compound; space group; case; theory; remark; result; experimental value
ordered Hg0.25Cd0.75S0.75Te0.25; R3m, rhombohedral; -; Stillinger-Weber (force field); -; bulk modulus 56 GPa; -
ordered Mg0.5Cd0.5Mn2Te3; P3m1, trigonal; -; MS0; "not the ground state; doubtful: it includes the strain energy of another functional's geometry"; energy of formation -0.50 eV/atom; -
Ir3 Y2 Zr1; P-3m1, trigonal; -; HSE06 hybrid DFT; -; calculated band gap 0.00 eV; -
Al2AsSb; P-4m2; -; SCAN; -; energy of formation -0.37 eV/atom; -
β-NiMn; -; +3% uniaxial strain along [111]; DFT (PBEsol); -; lowest optical phonon at the zone centre (negative if imaginary) 231.4 cm⁻¹; -
ordered Zr0.5Ti2.5GaN; Amm2, orthorhombic; -; WC; -; density of states within about 0.2 eV of the Fermi level 0.616 states/eV per atom; -
LaYCu2Ga2; P-3m1; -; PET-MAD-S 1.6 (machine-learned potential); -; bulk modulus 68 GPa; -
Al5 Ir3; P2/m, monoclinic; -; DFT (PBEsol); -; phonon-limited resistivity at 300 K 29.1 μΩ cm; -
Mg4RhCu; I422; -; revTPSS; doubtful: it includes the strain energy of another functional's geometry; energy of formation -0.22 eV/atom; -
Mo2 Pt1 Ti1; P42/mmc, tetragonal; -; DFT (PBEsol); -; density of states within about 0.2 eV of the Fermi level 1.238 states/eV per atom; -
ordered ScTe0.5S0.5; P63/mmc, hexagonal; -; r2SCAN meta-GGA; -; "lattice constant a 3.852 Å; lattice constant c 13.10 Å; density 4.925 g/cm³; mean distance to the nearest neighbour 2.681 Å; shortest distance from Sc to its first shell of neighbours 2.588 Å; longest distance from Sc to its first shell of neighbours 2.588 Å"; -
Nb5 Pt1; C2/m, monoclinic; -; DFT-LDA; -; density of states within about 0.2 eV of the Fermi level 0.832 states/eV per atom; -
AuSn2In; P4/mmm; -; r2SCAN meta-GGA; -; "density of states within about 0.2 eV of the Fermi level 0.380 states/eV per atom; mean Fermi velocity 12.19 10⁵ m/s"; -
Ni1 Pd4; I4/mmm, tetragonal; -; HSE06 hybrid DFT; -; "density of states within about 0.2 eV of the Fermi level 0.477 states/eV per atom; spin polarisation near the Fermi level -59.37 %; largest spin moment on one atom 1.367 μB"; -
Sn5C2Ge3; Cm; -; PET-OMat-S (machine-learned potential); -; elastic Debye temperature 287.4 K; -
ZrAu2Ga; Fm-3m; -; rev-vdW-DF2; -; volume 18.2 Å³/atom; -
Ag2 Pd1 Pt5; Immm, orthorhombic; +0.8% uniaxial strain along [001]; r2SCAN meta-GGA; -; "longest distance from Ag to its first shell of neighbours 2.828 Å; mean transverse strain -0.293 %"; -
MgMn4Se2Te3; I-4m2; -; DFT (PBEsol); -; net moment 1.96 μB/atom; -
ordered AlP0.5As0.5; R3m, rhombohedral; +0.75% biaxial strain in the (0001) plane; PET-OMat-S+D3(BJ) (machine-learned potential); -; volume 21.7 Å³/atom; -
In1 S6 Sc3; R3, rhombohedral; -; MACE-MPA-0 (machine-learned potential); -; lowest optical phonon at the zone centre (negative if imaginary) 81.87 cm⁻¹; -
ordered Ag2HgSiTe2.5Se1.5; P1, triclinic; -; r2SCAN meta-GGA; doubtful: this method may have relaxed the cell to another structure than the given one; highest zone-centre vibration of the computed cell 421.1 cm⁻¹; -
Cd1 Pb2 Sn1 Te4; R3m, rhombohedral; +2% uniaxial strain along [0001]; r2SCAN meta-GGA; without LO-TO splitting; top optical phonon 130 cm-1; -
Ag1 Ge1 Sn1; F-43m, cubic; -; SOGGA; without LO-TO splitting; top optical phonon 142 cm-1; -
Mg2Zn3O5; Cm; on the lattice of Cd2Zn3O5; DFT-LDA; -; calculated band gap 1.21 eV; Zn0.6Mg0.4O (alloy, wurtzite, P63mc): optical gap 4.35 eV (film, 298 K, direct-gap plot, excitonic edge, barrier layer, optical transmittance)
At2 Ba1 H2 Mg1 O2; Cm, monoclinic; -; DFT-LDA; -; calculated smallest direct gap 2.457 eV; -
C1 Hf2 S1; R-3m, rhombohedral; -; SevenNet-l3i5 (machine-learned potential); -; elastic Debye temperature 366.1 K; -
Mg2Ag6B; Fm-3m; on the lattice of Mg2Pt6B; BEEF-vdW; -; calculated band gap 0.00 eV; -
Rh4AgLi; Pmmm; +3.6% shear strain between [010] and [001]; v2-sregTM; -; density of states within about 0.2 eV of the Fermi level 1.143 states/eV per atom; -
Cd2 Mg1 Se6 Zn3; P3m1, trigonal; -; MACE-MPA-0 (machine-learned potential); -; "shear modulus (Hill average) 17.93 GPa; Young's modulus (Hill average) 47.76 GPa; elastic constant C11 76.31 GPa; elastic constant C12 34.08 GPa; elastic constant C13 29.23 GPa; elastic constant C33 87.41 GPa"; -
ordered Cd0.4Hg0.6S0.2Te0.8; Cm, monoclinic; -; r2SCAN meta-GGA; -; calculated band gap 0.00 eV; -
Ga4 N6 Sc1 Y1; P3m1, trigonal; -; HSE06 hybrid DFT; -; mean electron mass 0.24 m_e; -
Cd1 Mo1 N2; P63mc, hexagonal; on the lattice of ZnMoN2; PET-OMat-S (machine-learned potential); -; lowest optical phonon at the zone centre (negative if imaginary) -60.56 cm⁻¹; -